Simulation summary

| Crystal | Space group | System | Functional | a-axis lattice constant [Å] | Lattice parameter c [Å] | Doped-site bond distance d_avg, averaged over the 3 nearest neighbours [Å] | Relative change in volume per atom [%] |
|---|---|---|---|---|---|---|---|
| KYS2 | R-3m, #166 | As_S defect, with 25% arsenic | PBE | 4.018 | 23.13 | 2.992 | 2.995 |